LiMgBN2 [No. 119]; HSEsol; calculated direct gap E_g,dir 4.545 eV
magnesium cadmium zinc telluride MgCdZnTe3, (010) slab, about 9 Å thick (on the ordered crystal's own axes); HISS; calculated direct gap E_g,dir 3.158 eV
ordered Sc0.4In0.6N [No. 160], (11-20) face, 5.2 Å film; optPBE-vdW; calculated direct gap E_g,dir 0.632 eV
MoSTe [No. 44], 2D form, 1 layer; rev-vdW-DF2; calculated direct gap E_g,dir 1.229 eV
Sr4SbBr5 [C2/m]; optB88-vdW; calculated direct gap E_g,dir 1.469 eV
HfS2 [Fd-3m]; HLE17; calculated direct gap E_g,dir 1.095 eV
Cd4HgS4Se [Cm], (010) surface, 6.2 Å film; HSE; calculated direct gap E_g,dir 2.390 eV
NaCl-type RaO, (110) face, 10.0 Å film; r²SCAN; calculated direct gap E_g,dir 1.475 eV
barium magnesium hydride Ba2MgH6 [No. 225], (111) face, 4.6 Å film; r²SCAN; calculated direct gap E_g,dir 3.785 eV
ordered HfS1.2Se0.8 [No. 12], 2D form, 2 layers; rVV10; calculated direct gap E_g,dir 0.940 eV
Pb3SeTe2 [No. 15], (010) face, 6.7 Å film; HSE; calculated direct gap E_g,dir 0.525 eV
Ag2HgGeSeTe3 [No. 8], (010) face, 4.4 Å film; GGA-PBEsol; calculated direct gap E_g,dir 1.496 eV